* ZrSeS, two-dimensional crystal: DFT-PBE (remark: doubtful: the cell and its end members may not have kept one structure) mixing enthalpy ΔH_mix with respect to ZrS2 and ZrSe2 in the same 2D structure 1.851 meV/atom
* ordered ZrSe1.5S0.5, two-dimensional crystal: PET-OMat-S (machine-learned potential) (remark: doubtful: the cell and its end members may not have kept one structure) mixing enthalpy ΔH_mix with respect to ZrS2 and ZrSe2 in the same 2D structure 0.941 meV/atom
* ordered ZrSe0.5S1.5, two-dimensional crystal: DFT-PBE (remark: doubtful: the cell and its end members may not have kept one structure) mixing enthalpy ΔH_mix with respect to ZrS2 and ZrSe2 in the same 2D structure 1.300 meV/atom